gaseous BMe2, name: dimethylboron by CCSD(T)//ωB97X-D3(BJ) (remark: not checked against measurements) => vertical ionization energy 7.30 eV, adiabatic electron affinity 0.16 eV, anion vertical detachment energy 0.36 eV
gaseous SiMe2I, name: iododimethylsilicon by PBE0-D3(BJ)//ωB97X-D3(BJ) (remark: not checked against measurements) => vertical ionization energy 7.64 eV, adiabatic ionization energy 6.67 eV, vertical electron affinity 0.88 eV, adiabatic electron affinity 1.66 eV, anion vertical detachment energy 2.29 eV
gaseous GeMe3(SiH3), name: trimethyl(silyl)germane by ωB97M-V//ωB97X-D3(BJ) (remark: not checked against measurements) => vertical ionization energy 9.43 eV, adiabatic ionization energy 8.51 eV
gaseous Al(OEt)2, name: diethoxoaluminium by B2GP-PLYP-D3(BJ)//ωB97X-D3(BJ) (remark: not checked against measurements) => vertical ionization energy 7.89 eV, adiabatic ionization energy (the cation is rearranged) 6.65 eV, vertical electron affinity 0.96 eV, adiabatic electron affinity 1.42 eV, anion vertical detachment energy 1.82 eV
gaseous [TaCl5]2, name: tantalum pentachloride dimer by B2GP-PLYP-D3(BJ)//ωB97X-D3(BJ) (remark: not checked against measurements) => vertical ionization energy 10.86 eV, adiabatic ionization energy 9.79 eV, vertical electron affinity 2.65 eV, adiabatic electron affinity 3.00 eV, anion vertical detachment energy 3.31 eV
gaseous Mg(NH2)(NEtMe), name: amido(ethylmethylamido)magnesium by CCSD(T)//ωB97X-D3(BJ) (remark: not checked against measurements) => vertical ionization energy 7.49 eV, adiabatic ionization energy 7.23 eV, adiabatic electron affinity 0.28 eV, anion vertical detachment energy 0.88 eV
gaseous PH2(iPr), name: isopropylphosphine by PBE0-D3(BJ)//ωB97X-D3(BJ) => vertical ionization energy 9.17 eV
gaseous Nb(SH)2, name: bis(sulfanyl)niobium by B2GP-PLYP-D3(BJ)//ωB97X-D3(BJ) (remark: not checked against measurements) => vertical ionization energy 7.66 eV, adiabatic ionization energy 7.20 eV